Task: estimate the DFT (r2SCAN) result for La2VIr4Si3 (space group P-4m2).
Answer: average DOS within approximately ±0.4 eV of the Fermi level 0.571 states/eV per atom, spin polarization around the Fermi energy -6.91 % and highest spin moment of any atom 0.932 μ_B